{"compound": "CdBe4S5", "space_group": "R3m, no. 160", "method": "mBJ", "CBM effective mass [mₑ]": 0.95}
{"compound": "Pb3CdSeTe3", "space_group": "Amm2", "system": "+3.6% shear strain between [010] and [100]", "method": "GGA-PBEsol", "CBM effective mass [mₑ]": 0.21}
{"compound": "BaCaMoWO8", "space_group": "I-4", "method": "r²SCAN", "CBM effective mass [mₑ]": 2.48}
{"compound": "SnWO5", "space_group": "Pmn21, no. 31", "method": "GGA-PBE", "CBM effective mass [mₑ]": 0.74}
{"compound": "InGaAlP3", "space_group": "Imm2, no. 44", "system": "on the lattice of InGaAlAs3", "method": "DFT-LDA", "CBM effective mass [mₑ]": 0.07}
{"compound": "chalcopyrite magnesium germanium diarsenide", "method": "rev-vdW-DF2", "CBM effective mass [mₑ]": 0.07}
{"compound": "Ga3AlP3As", "space_group": "R3m, no. 160", "method": "mBJ", "CBM effective mass [mₑ]": 0.37}
{"compound": "InAlO3", "space_group": "R32, no. 155", "system": "on the lattice of InGaO3", "method": "GGA-PBE", "CBM effective mass [mₑ]": 0.24}
{"compound": "Hf3S4Se2", "system": "two-dimensional structure, +0.75% biaxial strain in its plane", "method": "GGA-PBE", "remark": "doubtful", "CBM effective mass [mₑ]": 0.42}
{"compound": "HfZrS4", "space_group": "P2/m, no. 10", "system": "-2% biaxial strain in the (100) plane", "method": "PBE+D3(BJ)", "remark": "doubtful", "CBM effective mass [mₑ]": 0.45}
{"compound": "BaSrHf2O6", "space_group": "P4/mmm, no. 123", "system": "-1.6% biaxial strain in the (110) plane", "method": "RPBE", "CBM effective mass [mₑ]": 0.49}
{"compound": "Hf2GeSiO8", "space_group": "I-4, no. 82", "method": "GGA-PBEsol", "CBM effective mass [mₑ]": 1.20}
{"compound": "Sb4Se3Te3", "space_group": "Pmn21", "system": "-0.5% biaxial strain in the (010) plane", "method": "DFT-LDA", "remark": "doubtful: the k-points may have missed a band edge, or a crossing of bands", "CBM effective mass [mₑ]": 0.16}
{"compound": "wurtzite aluminium antimonide", "method": "GLLB-SC", "CBM effective mass [mₑ]": 0.17, "experiment": "AlSb (F-43m): electron mass = 0.3 m_e (approximate)"}
{"compound": "Mn2SeSO8", "space_group": "Amm2, no. 38", "method": "DFT-LDA", "CBM effective mass [mₑ]": 1.23}
{"compound": "LaHfNO2", "space_group": "Pmma", "method": "revTPSS", "CBM effective mass [mₑ]": 0.49}
{"compound": "W3MoS8", "space_group": "P-6m2, no. 187", "system": "+2.25% biaxial strain in the (0001) plane", "method": "GFN1-xTB (tight binding)", "CBM effective mass [mₑ]": 0.80}
{"compound": "Zn2HgTe3", "space_group": "I-4m2, no. 119", "method": "GGA-PBEsol", "CBM effective mass [mₑ]": 0.04}
{"compound": "zinc silicon nitride", "space_group": "R3m, no. 160", "method": "r²SCAN", "CBM effective mass [mₑ]": 0.25}
{"compound": "InGaN2", "space_group": "P3m1, no. 156", "method": "rSCAN", "CBM effective mass [mₑ]": 0.07}
{"compound": "Ca2PI", "space_group": "R-3m, no. 166", "system": "+2.4% uniaxial strain along [11-20], other dimensions held", "method": "GLLB-SC", "remark": "doubtful", "CBM effective mass [mₑ]": 0.50}
{"compound": "TiPtS4", "space_group": "P2/m", "method": "rev-vdW-DF2", "remark": "doubtful: the gap is so narrow that the bands may be inverted", "CBM effective mass [mₑ]": 0.38}
{"compound": "MgGeSi2O6", "space_group": "R3, no. 146", "method": "TPSS", "CBM effective mass [mₑ]": 1.17}
{"compound": "cinnabar-type mercury(II) selenide", "method": "GLLB-SC", "CBM effective mass [mₑ]": 0.63, "experiment": "HgSe (F-43m): electron mass = 0.03 m_e (density-of-states)"}